At the r²SCAN+rVV10 level, InGeTe3 in R-3 shows a total (electronic + ionic) dielectric constant ε0 for screening of a point charge of 17.0.
According to r²SCAN, CaSi7P10 in P1 has a total (electronic + ionic) dielectric constant ε0 for screening of a point charge of 16.4.
According to r²SCAN+rVV10, Ba4Ge2Te5Se3 in P1 has a total (electronic + ionic) dielectric constant ε0 for screening of a point charge of 13.5.
According to r²SCAN, BaWN3 in P21/c has a total (electronic + ionic) dielectric constant ε0 for screening of a point charge of 15.7.